DFT results

r²SCAN+U+rVV10 gives Br3HI2W2 [No. 40] a D_calc of 5.73 g cm⁻³.
DFT (r2SCAN) gives La3TlAs [Cmcm] a D_calc of 6.73 g cm⁻³, a formation energy ΔEcp relative to the most competing phases of 54 meV/atom, an atomization energy per atom of 4.29 eV/atom and an electronic DOS g(EF) of 0.76 per eV per atom.
r²SCAN+rVV10 gives FMnO3Sr2 [No. 129] a D_calc of 5.20 g cm⁻³ and an atomization energy per atom of 5.47 eV/atom.
r²SCAN+rVV10 predicts that AgAlSi2P4 [I-42m] has a D_calc of 3.37 g cm⁻³ and an atomization energy per atom of 4.10 eV/atom.
r²SCAN+rVV10 predicts that AgCl6HgNa2 [No. 14] has a D_calc of 3.97 g cm⁻³, a formation energy ΔEcp relative to the most competing phases of 14 meV/atom and an atomization energy per atom of 2.68 eV/atom.
r²SCAN+rVV10 predicts that GeNaNi3S2 [No. 166] has a D_calc of 4.82 g cm⁻³, a formation energy ΔEcp relative to the most competing phases of 125 meV/atom, an atomization energy per atom of 4.22 eV/atom and an electronic DOS g(EF) of 0.18 per eV per atom.
DFT (r2SCAN) gives H2LiMn [No. 123] a D_calc of 3.43 g cm⁻³, a formation energy ΔEcp relative to the most competing phases of 132 meV/atom, an atomization energy per atom of 2.50 eV/atom and an electronic DOS g(EF) of 0.26 per eV per atom.
vdW-DF-cx gives BiAsP2Se6 [P1] a D_calc of 5.51 g cm⁻³.